According to GGA-PBEsol, AgB<sub>2</sub>C<sub>2</sub>In (P-3m1) (at the lattice parameters of LiAgB<sub>2</sub>C<sub>2</sub>) has a DOS near E<sub>F</sub> (about ±0.2 eV) of 0.222 states/eV per atom.